When Ba2Cu3AgO4 (C2/m) (+2% uniaxial strain along [010]) is calculated with DFT-r2SCAN, the static dielectric constant is 16.0.
We ran DFT-r2SCAN on SnPb2O4 (P1) (remark: doubtful: it includes the strain energy of another functional's geometry) and found that its energy of mixing from Sn3O4 and Pb3O4 in the P21/c structure is -58.73 meV/atom.